tetragonal UPd2Si2 [No. 139] / DFT-PBEsol / DOS near E_F (about ±0.4 eV) 1.488 states/eV per atom / max. atomic spin moment m_s 1.855 μB [experimental value: ordered moment 1.9 μB (ThCr2Si2 type, for U, 8 K, elastic neutron scattering)]
monoclinic MoPt3S8 [No. 12] / SevenNet-0 (machine-learned potential) (remark: not the ground state; doubtful: it includes the strain energy of another functional's geometry) / enthalpy of formation -0.38 eV per atom
trigonal Fe3Al2Si [No. 164], ε_biax = +1% in the (0001) plane / SevenNet-l3i5 (machine-learned potential) / E_strain 3.300 meV per atom / average in-plane stress (tensile positive) 4.678 GPa
rhombohedral Ba6Re2N6O [No. 148] / hybrid DFT (HSE06) / DOS near E_F (about ±0.4 eV) 0.375 states/eV per atom / max. atomic spin moment m_s 0.096 μB
La2Y2In2O [I4/mmm] / MACE-MPA-0 (machine-learned potential) / Hill shear modulus 30.66 GPa / VRH Young's modulus 77.13 GPa / elastic tensor component C11 100.9 GPa / elastic tensor component C12 36.34 GPa / elastic tensor component C13 28.96 GPa / elastic tensor component C33 89.11 GPa
hexagonal NbS (niobium monosulfide) [No. 194], initialized in the wurtzite phase / rSCAN / average Fermi velocity 3.709 10⁵ m/s
trigonal Na2ThSb2 [No. 164], applied [1-100]–[11-20] shear of +1.5% / HISS (remark: doubtful) / m_e* 0.57 m_0
Ag5BiO5 [C2/m] / MACE-MPA-0 (machine-learned potential) / average volume per atom 15.2 Å3/atom